Calculated properties

According to transition-state theory on rev-vdW-DF2//r2SCAN+rVV10 (no better than guessing on published processes), the initial uptake of bis(cyclopentadienyl)ruthenium after the inhibitor butylphosphonic acid (100 Pa; a full layer wherever it stays) on clean Ru(0001) surface versus an a-SiO2 surface with 4.1 OH groups per nm² (precursor pressure of 10 Pa) (remark: this method missed its lab check on sticking probabilities; first steps on ideal surfaces, not a film's selectivity; one patch of a glass that a learned potential made; the slab has a lower form; this approach missed its lab check on selectivity; uptake on Ru(0001) is rough) has a log10 of the uptake selectivity for Ru(0001) over SiO2 (ratio of rates) at 150 °C of -27.6 and a log10 of the uptake selectivity for Ru(0001) over SiO2 (ratio of rates) at 250 °C of -22.2.